- Nb5Se2 (#139): r2SCAN meta-GGA electronic DOS in a window of about ±0.2 eV centered on the Fermi energy 0.712 states/eV per atom